r2SCAN gives InScLa2O in No. 123 a real relative permittivity (n² − k²) at 633 nm of -0.85 and an absorptive part ε2 of the complex permittivity for 633 nm light of 17.

r2SCAN predicts that SrZn2Al2 in I4/mmm has a real relative permittivity (n² − k²) at 633 nm of 0.85 and an absorptive part ε2 of the complex permittivity for 633 nm light of 22.